{"compound": "HfTe2", "space_group": "P63mc", "method": "LDA", "mean density of states in a window of roughly ±0.2 eV centred on E_F [states/eV per atom]": 0.280}
{"compound": "Ni₃AgIn₄", "space_group": "Im-3m, No. 229", "system": "[001], [110] shear strain component = +0.75%", "method": "r²SCAN", "mean distance to the closest neighbouring atom [Å]": 2.757, "d_min(Ag–first shell) [Å]": 2.757, "distance from Ag to its farthest first-shell neighbor [Å]": 2.777}
{"compound": "Ag₃Cu₅", "space_group": "P2/m, No. 10", "system": "biaxial ε_∥ = +3%, (001) plane", "method": "GGA-PBEsol", "remark": "doubtful: the k-mesh, or the interpolation on it, may be too coarse", "mean density of states in a window of roughly ±0.2 eV centred on E_F [states/eV per atom]": 0.298}
{"compound": "FeCoPt₆Ni₆", "space_group": "Cm, No. 8", "method": "r²SCAN", "mean density of states in a window of roughly ±0.4 eV centred on E_F [states/eV per atom]": 0.864, "spin polarization near the Fermi level [%]": -57.08, "largest atomic spin magnetic moment [Bohr magnetons]": 3.266}
{"compound": "ordered Sn₀.₅Si₀.₃₇₅Ge₀.₁₂₅", "space_group": "P3m1, No. 156", "system": "biaxial ε_∥ = +0.75%, (0001) plane", "method": "PET-OMAD-S (machine-learned potential)", "V/N [Å^3/atom]": 28}
{"compound": "AgYF4", "space_group": "P4/mmm", "method": "vdW-DF-C09", "computed lowest direct bandgap [eV]": 2.651}
{"compound": "GaAlAs2", "space_group": "P-4m2", "system": "+5.4% shear strain between [100] and [001]", "method": "r²SCAN", "remark": "without LO-TO splitting", "highest phonon wavenumber at q = 0 (without LO–TO splitting) [cm^-1]": 394}
{"compound": "Ag₂CdSnTeS₂Se", "space_group": "Cm, No. 8", "system": "[010] axis strained uniaxially by +1.2%", "method": "r²SCAN", "V/N [Å^3/atom]": 28}
{"compound": "Sr4ZnCdSi4O2S12", "space_group": "P-4", "system": "+3% uniaxial strain along [100]", "method": "RS-DDH", "computed lowest direct bandgap [eV]": 5.068}
{"compound": "Ni₄BGe", "space_group": "P4/mmm, No. 123", "method": "PET-OMat-S (machine-learned potential)", "frequency of the lowest Γ-point optical mode (negative values denote imaginary frequencies) [cm^-1]": 119.0}
{"compound": "PdFe₅B₂", "space_group": "Immm, No. 71", "method": "GGA-PBEsol", "mean density of states in a window of roughly ±0.2 eV centred on E_F [states/eV per atom]": 0.786, "spin polarization near the Fermi level [%]": -42.57, "Hill shear modulus [GPa]": 82.68, "Hill-averaged Young's modulus [GPa]": 220.1, "largest atomic spin magnetic moment [Bohr magnetons]": 2.306, "ν_VRH": 0.331}
{"compound": "Ti₂CrN", "space_group": "P6₃/mmc, No. 194", "method": "PET-OMat-S (machine-learned potential)", "elastic tensor component C11 [GPa]": 98.43, "elastic tensor component C12 [GPa]": 285.5, "elastic tensor component C13 [GPa]": 102.9, "elastic tensor component C33 [GPa]": 315.4, "elastic tensor component C44 [GPa]": 17.73}